First-principles data

compound & space group & system & method & remark & result \\
\hline
La2H5 & I41/amd & (110) surface, 7.8 Å film & PBEsol & - & density of states within about 0.2 eV of the Fermi level 0.284 states/eV per atom \\
PtSn2Se6 & #162 & 2D sheet, 4 layers & vdW-DF2 & - & electron affinity 5.03 eV \\
In2S3 & #36 & 2D sheet, 2 layers & r2SCAN+D3(BJ) & - & ionization potential 6.91 eV \\
InPd4PtGe & #123 & Ag substitutional on Pt (Ag_{Pt}), 1 in 4 & HSE06 & - & substitution energy 0.16 eV \\
SnPtY & #189 & (10-10) surface plane, 6.4 Å film & SOGGA & - & work function 3.36 eV \\
Al3PAsSb & #1 & - & DD-r2SCANH & - & calculated widest gap near the Fermi level 1.534 eV; calculated gap between filled and empty levels 1.534 eV \\
InZnSr4 & #123 & - & PBEsol & without LO-TO splitting & highest zone-center phonon frequency 112 cm⁻¹ \\
Al2In3P4Sb & #8 & neutral In-on-Al antisite defect (In_{Al}) (next to 3 P and 1 Sb), 30-atom cell, from the pure elements & HSE06 & doubtful: it includes the strain energy of another functional's geometry & formation energy 0.24 eV \\